Calculated properties

CoIn3Y4 (P4/mmm) by r2SCAN → unscreened Drude ħω_p 3.50 eV, lowest principal unscreened plasma frequency 1.81 eV, lowest-energy plasmon 12.40 eV, percentage of solar radiation absorbed by an opaque slab 45 %, luminous transmittance T_lum for a 10 nm thin film 23 %, hyperbolic spectral bandwidth Δ(ħω) 0.00 eV
Cd2FeO8P2 (P-1) by r2SCAN+U → volume per atom 13.0 Å³ per atom
Al8MgSr3 (R3m) by r2SCAN → mean Sr Bader volume 19.1 Å³, mean Mg Bader volume 9.1 Å³, mean Al Bader volume 25.2 Å³
Nb2RuTa2 (I4/mmm) by r2SCAN → magnitude of CQ(Ru) 92.4 MHz, highest Ru NQR frequency 27.7 MHz
GeNiPt2 (I4/mcm) by HSE06 → calculated bandgap 0.00 eV
CuTe2Y3 (C2/m) by r2SCAN+rVV10 → wavelength at the reflectance minimum 560 nm, reflectance at the dip 25 %
HfNi4Sb4Ti2 (I-42m) by r2SCAN → Sb 5s PDOS per atom integrated over occupied states 1.6, normalized first moment of the occupied Sb 5s projected density of states about the VBM -9.75 eV, Sb 5p PDOS per atom integrated over occupied states 3.8, normalized first moment of the occupied Sb 5p projected density of states about the VBM -3.14 eV
Cl9Cs3HgMg2 (P-3m1) by r2SCAN+rVV10 → first-neighbor distance r(Mg–Cl) 2.51 Å, first-neighbor distance r(Hg–Cl) 2.66 Å, first-neighbor distance r(Cs–Cl) 3.60 Å